Computed values

* methylated amorphous SiO<sub>2</sub> with 2.8 Si-CH<sub>3</sub>/nm² and 1.4 OH/nm² (model of SiOCH), reaction AlH3(NMe3) → AlH3* + NMe3 (AlH3(NMe3) = trihydrido(trimethylamine)aluminium), 1.45 nm² surface unit cell: r²SCAN+rVV10 (remark: one patch of a glass that a learned potential made; the saddle may be that of another motion; the slab may have a lower form) net Bader charge of the reacting O atom at the TS -1.73 e, net Bader charge of the reacting Al atom at the TS 2.34 e, net Bader charge of the reacting N atom at the TS -1.05 e
* non-crystalline Al<sub>2</sub>O<sub>3</sub> with 7.2 surface OH groups per square nanometer, reaction CHO2* + H* → H2 + CO2* at a full inhibitor layer of HCOOH (bound by HCOOH + OH* → CHO2* + H2O; 4.5 per nm²), 1.11 nm² surface unit cell: r²SCAN+rVV10 (remark: one patch of a glass that a learned potential made; the slab has a lower form) net Bader charge of the reacting O atom at the TS -1.58 e, net Bader charge of the reacting C atom at the TS 2.20 e